an isolated pair of neutral Cl and Br atoms, lowest electronic state found, the interaction energy over the bare nuclei's repulsion by scalar-relativistic r²SCAN (remark: not checked against measurements) => screening function φ(1.8 Å) -0.000131, screening function φ(2 Å) -0.000517
isolated neutral Cl–Ba atom pair, Φ = V/V_C, with V_C the bare-nucleus Coulomb repulsion, lowest electronic state found by scalar-relativistic r²SCAN (remark: not checked against measurements) => screening function φ(0.6 Å) 0.0419, screening function φ(0.7 Å) 0.0295, screening function φ(0.8 Å) 0.0219, screening function φ(0.9 Å) 0.0167, screening function φ(1 Å) 0.0128, screening function φ(1.1 Å) 0.00971
isolated neutral Te–La atom pair, Φ = V/V_C, with V_C the bare-nucleus Coulomb repulsion, lowest electronic state found by scalar-relativistic r²SCAN (remark: not checked against measurements) => screening function φ(0.35 Å) 0.0855, screening function φ(0.4 Å) 0.0678, screening function φ(0.45 Å) 0.0545, screening function φ(0.5 Å) 0.0442, screening function φ(0.6 Å) 0.0290, screening function φ(0.7 Å) 0.0204
isolated Ag⁰–Ag⁰ atom pair, Φ = V/V_C, with V_C the bare-nucleus Coulomb repulsion, lowest electronic state found by scalar-relativistic r²SCAN (remark: not checked against measurements) => screening function φ(1.4 Å) 0.00192, screening function φ(1.5 Å) 0.00131, screening function φ(1.6 Å) 0.000863, screening function φ(1.8 Å) 0.000321, screening function φ(2 Å) 5.35e-05, screening function φ(2.2 Å) -7.23e-05